First-principles data

| crystal | space group | case | method | remark | result |
|---|---|---|---|---|---|
| Si(100)-(2×1)-H phase with all dimers doubly occupied as H–Si–Si–H | - | band of the C-C stretch of CH3 bonded to C (mixed with the wag of CH2 bonded to C and Si; one mode per cell) at the reacting site after the step Si-H* + Si(nPr)(OMe)3 → Si-Si(nPr)(OMe)2* + MeOH, 1.2 nm² cell | r2SCAN+rVV10 | the product may have lower forms | average bond length for the stretching mode 1.522 Å; axial component of the bond's Cartesian interatomic force constant 18.5 eV/Å²; weight of the assigned motion in the band 50 % |
| non-crystalline In–Ga–Zn oxide with [In]:[Ga]:[Zn] = 2:2:1 | - | In atom (bonded to 6 O at 2.03 to 2.42 Å), defect-free, quenched sample 5 | r2SCAN with semicore states | such values missed their lab check, which had only other elements; a learned potential made the glass | ¹¹⁵In quadrupolar coupling constant C_Q -376 MHz |
| hafnia | P42/nmc | Mg_Hf | HSE06 | - | highest stable defect charge state 2 e; lowest thermodynamically stable charge state -2 e |
| OH-terminated amorphous SiO2 (4.1 OH nm⁻²) | - | reaction O-[C4H12NSi]* + Hf(MeCp)2Me(OMe) → O-Hf(MeCp)2(OMe)* + [C4H12NSi]Me (Hf(MeCp)2Me(OMe) = methoxo(methyl)bis(methylcyclopentadienyl)hafnium) at a full inhibitor layer of bis(dimethylamino)dimethylsilane (bound by SiMe2(NMe2)2 + H* → SiC4H12N* + C2H7N; 2.1 per nm²), 1.45 nm² cell, gas at 10 Pa | transition-state theory on ωB97M-V//r2SCAN+rVV10 | not checked against measurements; a higher saddle may lie on the way; an unconfirmed saddle; one patch of a glass that a learned potential made; the slab has a lower form; with estimated vibrations | base-10 logarithm of the per-site net rate in s⁻¹ at 150 °C, assuming no competing reactions -24.0; base-10 logarithm of the per-site net rate in s⁻¹ at 250 °C, assuming no competing reactions -19.8; base-10 logarithm of the per-site net rate in s⁻¹ at 350 °C, assuming no competing reactions -17.0 |
| polar orthorhombic (Pca21) Hf0.25Zr0.75O2 with Sc on 6.25% of the cation sites and compensating vacancies on 1.56% of the O sites | - | stress-free, one quasi-random Zr23Hf7Sc2O63 cell | r2SCAN+rVV10 | - | density ρ 6.843 g/cm³; effective frequency of the polar phonons 306 1/cm |
| the gas-phase dissociation Ta(OEt) → Ta + OEt | - | - | r2SCAN-D4//ωB97X-D3(BJ) | not checked against measurements; includes a large, rough spin-orbit shift; an atom's spin-orbit lowering may be too small; a structure keeps a stray imaginary mode | bond strength (BDE, 0 K) 4.28 eV |
| a-Si3N4 with 4.3 NH2/nm² and 4.3 NH/nm² | - | reaction N-H* + Ru(EtCp)(dmpd) → N-Ru(EtCp)* + Hdmpd (Ru(EtCp)(dmpd) = (2,4-dimethylpentadienyl)(ethylcyclopentadienyl)ruthenium) at a full inhibitor layer of acetic acid (bound by AcOH + NH2* → C2H3O2* + NH3; 4.3 per nm²), 1.16 nm² cell | HSE06-D3(BJ)//r2SCAN+rVV10 | not checked against measurements; from a constrained structure, not a true saddle; its edge-sharing tetrahedra may be unusually reactive; one patch of a glass that a learned potential made; the slab has a lower form | TS energy relative to separated reactants 2.21 eV; surface reaction barrier starting from the adsorbed state 3.21 eV; ΔE‡ shift of the TS level by the inhibitor (inhibited − uninhibited, best site on each) 1.97 eV |
| amorphous In-Ga oxide (In:Ga = 3:1) | - | O atom (bonded to 2 In and 1 Ga; 3.16 Å from the defect) at an O vacancy (charge 0; the missing O was bonded to 4 In; nearest metals In at 1.8 Å, In at 2.2 Å, In at 2.3 Å, In at 2.4 Å and Ga at 3.6 Å) | r2SCAN | such values missed their lab check; a learned potential made the glass | ¹⁷O quadrupolar coupling constant C_Q 5.53 MHz; ηQ 0.66 |
| CuCl2 surface with (001) orientation | - | reaction Cu* + N2H4(g) → Cu(N2H4)* at a top Cu atom (originally bonded to 4 Cl), 1.67 nm² cell | rev-vdW-DF2//r2SCAN+rVV10 | not checked against measurements; a lower magnetic state may exist; a state may be metastable; its electronic state is in doubt | ΔE_uptake of the ligand -0.76 eV |
| the reaction CH3CH* → CH3C* + H* on Al-terminated Al3Ta(110) | - | - | r2SCAN+rVV10//rev-vdW-DF2 | the same calculation in rev-vdW-DF2 missed its lab check | Ea from the adsorbed reactant 0.88 eV |
| gas-phase dissociative electron attachment e⁻ + Me2NNH2 → CH3NNH2⁻ + CH3 | - | parent molecule: 1,1-dimethylhydrazine | r2SCAN-D4//ωB97X-D3(BJ) | not checked against measurements | minimum energy thermochemically required for the reaction at 0 K 2.51 eV |
| N on O's site with added F near the interface of amorphous SiO2 on amorphous InGaZnO4 (model 2) | - | 6.4 Å into the amorphous InGaZnO4 from interface 1 | HSE06 | one site in one model; includes a wider rearrangement of the stack; an unsure charge correction; not checked against measurements | ΔE of the passivation reaction with F2 molecules as reference, EF = midgap of a-InGaZnO4 (ΔE < 0 exothermic) -1.73 eV; passivation reaction energy at the midgap Fermi level of amorphous InGaZnO4, HF consumed and 1/2 H2 formed (negative if exothermic) 1.18 eV |